First-principles data

r²SCAN run on tetragonal Al4Au3Ba in P4/mmm, No. 123 finished: bulk modulus B0 = 75 GPa
HSE run on NaTbSeS in R3m (remark: 4f levels left out) finished: calculated Eg^dir = 3.69 eV
r²SCAN run on Mg2Au4ZnIn in R-3m finished: density of states at the Fermi level = 0.27 per eV per atom
r²SCAN run on rhombohedral Cr3Se8 in R-3, No. 148 finished: site-resolved magnetic moment (Cr) = 2.84 Bohr magnetons
r2SCAN+rVV10 run on orthorhombic ordered Hg0.5Zn0.5Se in Pmn21, No. 31 finished: Bader partial charge averaged over Hg sites = 0.44 e, Bader partial charge averaged over Zn sites = 0.84 e, Bader partial charge averaged over Se sites = -0.64 e
r²SCAN run on tetragonal PtCoTi2 in P4/mmm, No. 123 finished: elastic constant C11 = 258 GPa, elastic constant C12 = 86.4 GPa, elastic constant C13 = 151 GPa, elastic constant C33 = 288 GPa, elastic constant C44 = 76.6 GPa, elastic constant C66 = 61.7 GPa
r²SCAN run on cubic Mn3SeS3 in I-43m, No. 217 finished: formation energy = -0.9 eV per atom
HSE run on C13H15FN2O3 in P-1 finished: calculated Eg^dir = 3.46 eV, calculated band gap in the presence of spin-orbit coupling = 3.46 eV